Calculated properties

Compound & Symmetry & System & Method & Ionization energy [eV] \\
\hline
orthorhombic MgGeN2 & Pna21 & (100) surface, 13.7 Å film & PBEsol & 4.90 \\
yttrium niobium oxide (YNbO4) & P2_1, #4 & (001) surface, 15.8 Å slab & PBEsol & 3.57 \\
potassium magnesium manganese fluoride (K2MgMnF6) & C2/m, #12 & (110) surface, 6.2 Å slab & LDA & 4.22 \\
Al3AsSb2(010) & Imm2, #44 & 19.1 Å slab & rSCAN & 5.18 \\